Calculated properties

MoF5 (molybdenum fluoride) (C2/c); r²SCAN+U+rVV10 shifted to the HSE06 gap; refractive index at 589 nm (at 43° from c): 1.75; refractive index at 589 nm (along b): 1.80; refractive index at 589 nm (at 26° from a): 1.84
PrPt4B (praseodymium platinum boride) (P6/mmm); r²SCAN; electrons per atom (filled shells, Pr 5d): 2.0; band centre from the Fermi level (filled shells, Pr 5d): -3.45 eV; electrons per atom (filled shells, Pt 5d): 8.9; band centre from the Fermi level (filled shells, Pt 5d): -3.65 eV; electrons per atom (filled shells, B 2p): 2.5; band centre from the Fermi level (filled shells, B 2p): -5.38 eV
PdZnIn intermetallic (I4/mmm); r²SCAN; formation energy: -0.4 eV per atom
MnSiPO (Pmc21); r²SCAN shifted to the HSE06 gap; refractive index at long wavelengths: 3.16; electronic permittivity: 9.99; refractive index at 589 nm: 2.19; birefringence at long wavelengths: 0.563; birefringence at 589 nm: 1.141; onset of direct absorption at 1 per μm: 1.14 eV